Simulation summary

missing oxygen atom in a low-density amorphous InGaZnO$_{4}$ network of 5.53 g/cm³, model 1 (168 atoms/cell), Fermi level at E$_{C}$, reservoir ½O$_{2}$ by r2SCAN (remark: a learned potential made the glass; not checked against measurements) => E$_{f}$ at the most stable site (q = +2) 2.25 eV, E$_{f}$ at the most stable site (q = 0) 2.84 eV